formula & system & theory & shortest Ti(adsorbate)-Ni(surface) bond length [Å] & shortest O(adsorbate)-Al(surface) bond length [Å] & maximum change in Ti–O bond length upon adsorption [Å] & maximum change in C–O bond length upon adsorption [Å] \\
\hline
Ti(OMe)4 adsorbed on bare NiAl(110) & adsorbed as the whole molecule, 1.08 per square nanometre & r²SCAN+rVV10 & 2.29 & 1.84 & 0.252 & 0.026 \\